Simulation summary

aqueous cleavage of the Sn-O bond of Sn(OH)3-OZn(OH)(H2O)2 (a cluster model of an oxide of In, Ga, Zn or Sn, such as IGZO or ITO) by H2O2 (keeping its O-O bond), 3 additional explicit water molecules, 1 M etchant, pathway in which the metal first binds the incoming group / ωB97M-V/SMD//B3LYP-D4 (remark: this method missed its lab check; includes the metal's uptake of water; the metal may hold too few waters; forms with a further bridge, which can be much lower, were left out) / electronic energy of the product complex relative to the isolated reactants: -137.3 kJ mol⁻¹
the aqueous cleavage of the Ge-O bond of Ge(OGeH3)2(OH)-OGeH3 (a cluster model of GeO2) by H2O2 (keeping its O-O bond), 3 further explicit waters, etchant at 1 mol/L, associative path / ωB97M-V/SMD//B3LYP-D4 (remark: this method missed its lab check) / electronic energy of the product complex relative to the isolated reactants: -21.0 kJ mol⁻¹
Si–O bond cleavage in Si(OH)F₂-OSi(OH)₃ (SiO₂ cluster model) by OH⁻ and N(CH₃)₄⁺ in aqueous solution, 3 additional explicit water molecules, 1 M preassociated etchant, associative pathway / ωB97M-V/SMD//B3LYP-D4 (remark: this method missed its lab check) / electronic energy of the product complex relative to the isolated reactants: -121.6 kJ mol⁻¹
the aqueous cleavage of the Si-O bond of SiF3-OSi(OH)3 (a cluster model of SiO2) by acid hydrolysis with H3O⁺, 1 further explicit water, etchant at 1 mol/L, associative path / ωB97M-V/SMD//B3LYP-D4 (remark: this method missed its lab check; with so few waters the separated reactants lie too high, so the etchant seems too reactive) / electronic energy of the product complex relative to the isolated reactants: -4.3 kJ mol⁻¹